TiCoGe [P-62m] ((0001) biaxial strain, ε = -0.75%) was studied in PBE, where its cell volume per atom equals 13.7 Å3/atom.
fcc Cu was studied in PBE+D3, where its bulk modulus equals 164 GPa. Experiment gives it a bulk modulus of 140 GPa (cold-drawn).
GeSiO4 [C2] ((001) plane strained biaxially by +2.4%, remaining dimensions unchanged) was studied in PBE0@PBE, where its computed electronic band gap equals 7.00 eV.
Nb3MoO8 [C222] was studied in PBEsol, where its cell volume per atom equals 11.4 Å3/atom.